Calculated properties

According to BEEF-vdW, Cr3Sn (Pm-3n) (same cell size and shape as Cr3Al) has a bulk modulus of 335 GPa. According to PBEsol, Ag2AuAl (P4/mmm) has a bulk modulus of 128 GPa.